First-principles data

## rhombohedral scandium indium chromium oxide (ScIn2CrO6) (R3), Sn_In center (site 2 of 2), 1 out of 8
r2SCAN results
substitution energy: 1.65 eV

## SrLa2RuO6 (R-3), neutral Li interstitial, 30-atom cell
PBEsol results
calculated gap between filled and empty levels: 0.000 eV

## ZrNiAuAl, (10-10) film, about 11 Å thick, with Pd for the outermost Au
r2SCAN results
work function: 3.67 eV

## trigonal hafnium germanide (Hf10Ge7) (P-31m), V_Hf^× center (site 3 of 3), germanium-rich, 34 atoms/cell
r2SCAN results
formation energy: 1.80 eV

## monoclinic indium gallium aluminum oxide (InGaAl2O6) (C2/c), (001)-oriented surface, t_film = 10.4 Å
LDA results
calculated band gap: 1.57 eV

## rhombohedral iron cobalt germanide (Fe2Co2Ge) (R-3m), (0001)-oriented surface, t_film = 8.2 Å
HSE06 results
work function: 3.69 eV

## tetragonal gallium aluminum antimonide (GaAl4Sb5) (I-4m2)
PBEsol results
transverse speed of sound in a polycrystal: 2.558 km/s
elastic Debye temperature: 275.2 K

## orthorhombic Nb-Ta-Mo-Ti compound Nb6TaMo4Ti (Immm)
MACE-MPA-0 (machine-learned potential) results
transverse speed of sound in a polycrystal: 2.087 km/s
elastic Debye temperature: 273.4 K

## CsK2CdF5 (Immm), (010) surface, 9.6 Å film
r²SCAN+SOC results
remark: doubtful: it includes the strain energy of another functional's geometry
surface energy: 0.51 J/m²

## cubic magnesium carbide (Mg2C) (Fm-3m)
WC results
electron effective mass: 0.26 electron masses

## Rh3InGaS2 (R-3m)
PBEsol results
bulk modulus: 127 GPa

## rhombohedral Al2AsSb (R-3m), H_i^× center, supercell size: 28 atoms, reference: pure elements
LDA results
remark: doubtful: it includes the strain energy of another functional's geometry
formation energy: 0.49 eV

## tetragonal Y-Pt-Ni-Al compound Y2Pt4NiAl3 (P-4m2), V_Pt^× center (site 3 of 3), supercell size: 30 atoms, reference: pure elements
PBEsol results
formation energy: 2.59 eV

## rhombohedral V-Cr compound V3Cr4(11-20) slab (R3m), t_film = 4.0 Å
HISS results
density of states within about 0.2 eV of the Fermi level: 0.730 states/eV per atom

## hexagonal Mg-Bi compound Mg5Bi(10-10) slab (P-62m), t_film = 4.8 Å
HSE06 results
calculated band gap: 0.00 eV

## Zr3GaN (Cmcm), O substituting for N, 1 in 6
r2SCAN results
lattice constant a: 3.406 Å
lattice constant b: 11.38 Å
lattice constant c: 8.836 Å
mean distance from the doped site to its 6 nearest neighbours: 2.305 Å
change in volume per atom: -0.220 %